Computed values

1. Rb2KZnF6 in I4/m: r2SCAN volume 17 Å³ per atom
2. CrFeB₂ (chromium iron boride) in Amm2: r2SCAN plasma frequency 3.96 eV, rms Fermi velocity 3.93 ×10⁵ m/s, resistivity times mean free path 12.6 ×10⁻¹⁶ Ω m², lowest plasma frequency 3.88 eV, highest plasma frequency 4.08 eV, resistivity times mean free path along best axis 11.8 ×10⁻¹⁶ Ω m²
3. SrHfSi2O7 in C2: r2SCAN electron effective mass 0.56 electron masses
4. intermetallic RhZn₆ in Fm3̄m: r2SCAN electrons per atom (filled shells, Rh 4d) 8.8, band centre from the Fermi level (filled shells, Rh 4d) -3.15 eV, electrons per atom (filled shells, Zn 3d) 10, band centre from the Fermi level (filled shells, Zn 3d) -8.01 eV
5. BaZnAlF7 in P21/c: r²SCAN shifted to the HSE06 gap refractive index at long wavelengths 1.48, electronic permittivity 2.19, refractive index at 589 nm 1.49, birefringence at long wavelengths 0.013, birefringence at 589 nm 0.013, Abbe number 110
6. Sr₄PS₂Cl in I4/mmm: r²SCAN+rVV10 volume 28 Å³ per atom
7. LiAc₂PtO₆ (lithium actinium platinum oxide) in P2₁/c: r2SCAN computed whole band gap of the insulating spin 3.17 eV
8. CaCuAgGe2 in I-4m2: r2SCAN reflectance (450 nm) 43 %, reflectance (550 nm) 40 %, reflectance (633 nm) 35 %, reflectance (650 nm) 35 %
9. perovskite TlCrO₃: r²SCAN+U electrons per atom (filled shells, Tl 6s) 0.8, band centre from the valence band top (filled shells, Tl 6s) -5.83 eV, electrons per atom (filled shells, Tl 6p) 0.7, band centre from the valence band top (filled shells, Tl 6p) -3.87 eV, electrons per atom (filled shells, Cr 3d) 4.1, band centre from the valence band top (filled shells, Cr 3d) -2.25 eV
10. intermetallic Pd₂CuSn in Pmmn: r2SCAN width of hyperbolic range 0.00 eV, mean interband ε2 from 800 to 2500 nm 13
11. intermetallic Nb₂MoIn in P4/mmm: r2SCAN formation energy -0.1 eV per atom
12. C₂₂H₁₅ClN₂ in P1̄: HSE06 computed band gap 3.4 eV
13. Nb₂PtS₆ (niobium platinum sulfide) in C2/m: r²SCAN+rVV10 plasma frequency 2.21 eV, rms Fermi velocity 5.49 ×10⁵ m/s, resistivity times mean free path 56.2 ×10⁻¹⁶ Ω m², lowest plasma frequency 0.21 eV, highest plasma frequency 3.63 eV, resistivity times mean free path along best axis 21.3 ×10⁻¹⁶ Ω m²
14. W₃GaAl₃Ge₂ (tungsten gallium aluminum germanide) in C2: r2SCAN absorption of a small sphere in water (400 to 700 nm) 9.1 μm²/μm³, absorption of a small sphere in water (700 to 1350 nm) 4.3 μm²/μm³
15. K₂NdIO₆ in Fm3̄m: r2SCAN formation energy -1.8 eV per atom
16. YNiP2 in I-4m2: r2SCAN nearest neighbours (Ni–P) 2.22 Å, nearest neighbours (Y–P) 2.93 Å
17. Li2CuP2O7 in C2/c: r²SCAN+U electrons per atom (filled shells, Cu 3d) 9.2, band centre from the valence band top (filled shells, Cu 3d) -3.15 eV, electrons per atom (filled shells, P 3p) 1.1, band centre from the valence band top (filled shells, P 3p) -5.27 eV, electrons per atom (filled shells, O 2p) 5.1, band centre from the valence band top (filled shells, O 2p) -2.96 eV
18. Cs₂KIn₃F₁₂ (cesium potassium indium fluoride) in R3̄m: r²SCAN shifted to the HSE06 gap onset of direct absorption at 1 per μm 6.98 eV, computed onset above band gap 0.23 eV, onset of direct absorption at 10 per μm 7.74 eV, direct absorption at 589 nm 0.00 per μm, efficiency of an ideal solar cell 0.5 μm thick by direct absorption 0.0 %
19. Am₆ReO₁₂ (americium rhenium oxide) in R3̄: r2SCAN formation energy -3.0 eV per atom
20. tin oxalate in C2/c: r²SCAN+rVV10 distance to the next valence band 0.33 eV
21. Sr₁₁LaFe₆Mo₆O₃₆ in P1: HSE06 sizes of the largest moments within atomic spheres (Fe) 3.99 μB, sizes of the largest moments within atomic spheres (Mo) 0.90 μB, sizes of the largest moments within atomic spheres (O) 0.26 μB
22. Pt2RhAl in Fmmm: r2SCAN interband ε2 (0.5 eV) 91, interband ε2 (0.75 eV) 78, interband ε2 (1 eV) 51, interband ε2 (1.25 eV) 39, interband ε2 (1.5 eV) 32, interband ε2 (2 eV) 28
23. Tl₂PbP₂O₇ in R32: r²SCAN shifted to the HSE06 gap + SOC refractive index at long wavelengths 1.96, electronic permittivity 3.83, refractive index at 589 nm 2.02, birefringence at long wavelengths 0.087, birefringence at 589 nm 0.103, Abbe number 21
24. SrYCoO4 in Cmcm: r²SCAN+U formation energy -2.7 eV per atom